First-principles data

tetragonal LuScZnIn [I4/mmm, no. 139], biaxially strained by +1.5% in the (110) plane by HISS+SOC -> volume per atom 22.0 A^3/atom
inverse Heusler Fe2CoSi [F-43m], +1.5% biaxial strain in the (001) plane by SCAN+rVV10 -> volume per atom 10.7 A^3/atom
Mo3V [Cmcm] by HISS -> calculated energy band gap 0.00 eV
ScTiW4 [F-43m] by HISS -> calculated energy band gap 0.00 eV
ScGaAl2N4 [P2/m] by r2SCAN meta-GGA -> electron band mass 0.31 m0
tetragonal MgCd5Pt4Au2 [I4/mmm, no. 139] by rev-vdW-DF2 (remark: doubtful: it includes the strain energy of another functional's geometry) -> enthalpy of formation -0.35 eV/atom
tetragonal HfWO4 [I41md, no. 109] by GGA-PBEsol -> min. optical phonon freq. at Γ (imag. as negative) 70.07 cm⁻¹
tetragonal ScPt5Si [P4/mmm, no. 123] by SOGGA -> enthalpy of formation -0.96 eV/atom
hexagonal Ta5MoN6 [P-62m, no. 189] by r2SCAN meta-GGA -> density of electronic states g(E) within roughly 0.4 eV on either side of the Fermi level 0.242 states/eV per atom
cubic PdSn2 [Fm-3m, no. 225] by MACE-MPA-0 (machine-learned potential) -> isotropic shear modulus μ (Hill approximation) 18.84 GPa, E_VRH 51.98 GPa, C11 113.3 GPa, C12 51.02 GPa, C44 13.30 GPa, Poisson's ratio νH in the Hill approximation 0.379
cubic TlInPd2F6 [Fm-3m, no. 225] by r2SCAN meta-GGA -> highest phonon frequency at q = 0 for the cell used in the calculation 450.6 cm⁻¹, TlPdF3–InPdF3 mixing energy (Pm-3m endmembers as reference) -0.135 meV atom⁻¹
tetragonal Al4NAs2Sb [I-42m, no. 121], under an applied pressure of 0.5 GPa by r2SCAN0 -> calculated direct band gap 2.562 eV
CaZn3O4 [P-4m2] by r2SCAN meta-GGA -> enthalpy of formation -1.95 eV/atom
tetragonal ZnPd5As [P4/mmm, no. 123], same cell size and shape as MgPd5As by MACE-MPA-0 (machine-learned potential) -> min. optical phonon freq. at Γ (imag. as negative) 76.83 cm⁻¹
rhombohedral Al6GaSb3As4 [R3m, no. 160] by SevenNet-l3i5 (machine-learned potential) -> volume per atom 26.5 A^3/atom
hexagonal GaBNAs [P-6m2, no. 187], under an applied pressure of 0.5 GPa by r2SCAN+D3(BJ) -> calculated direct band gap 0.450 eV
CaGeTe2 [R-3m] by r2SCAN meta-GGA -> volume per atom 29.9 A^3/atom
monoclinic ordered SnSe0.6Te0.4 [C2/m, no. 12] by r2SCAN+rVV10 -> volume per atom 28.7 A^3/atom
tetragonal LuOs2Al2B [P4/mmm, no. 123] by r2SCAN meta-GGA -> volume per atom 15.6 A^3/atom
monoclinic Cs4AuAgAs2 [C2/m, no. 12] by HSE06 hybrid DFT -> calculated energy band gap 1.55 eV
tetragonal Sr2TiSnO6 [I4/m, no. 87] by HSE06 hybrid DFT (remark: without LO-TO splitting) -> highest optical phonon frequency at Γ 822 cm⁻¹
tetragonal CdMgSSe [P-4m2, no. 115] by rev-vdW-DF2 -> electron band mass 0.16 m0
rhombohedral In5Ga2N7 [R3m, no. 160] by PET-OMAD-S (machine-learned potential) -> isotropic shear modulus μ (Hill approximation) 57.05 GPa, E_VRH 150.6 GPa, C11 225.6 GPa, C12 97.02 GPa, C13 84.51 GPa, C33 274.5 GPa
trigonal Ga3NPSb [P3m1, no. 156], +2.25% [0001]/[11-20] shear strain by rVV10 -> density of electronic states g(E) within roughly 0.2 eV on either side of the Fermi level 0.169 states/eV per atom